Simulation summary

r2SCAN+D3(BJ) predicts that C6H8N2O2 in #14 ((001) biaxial strain, ε∥ = +2.4%, ε⊥ = 0) (remark: doubtful: the cell may not be fully relaxed) has an electron effective mass of 2.70 m_e. SCAN predicts that ordered In0.2Al0.8As0.8Sb0.2 in #160 (ε_biax = +1% in the (0001) plane) has an electron effective mass of 0.09 m_e.